DFT results

With r2SCAN+rVV10, we obtain for the ligand transfer F* + Si(CH3)3(NMe2) → NMe2* + SiF(CH3)3, which hands NMe2 to a top Zr atom (originally bonded to 5 F and 3 O) on surface-fluorinated monoclinic ZrO2(-111) (F coverage: 18.0 atoms/nm²) (1.33 nm² cell) (remark: the starting site has a lower form; the surface is metastable, as it has a lower form) a N-Zr separation at the saddle point (bond formed in the reaction) of 2.22 Å, a Si-F separation at the saddle point (bond formed in the reaction) of 1.85 Å, a Si-N separation at the saddle point (bond broken in the reaction) of 2.24 Å, a F-Zr separation at the saddle point (bond broken in the reaction) of 2.12 Å and a lower bound on ν‡, the imaginary frequency at the saddle point of 128 1/cm.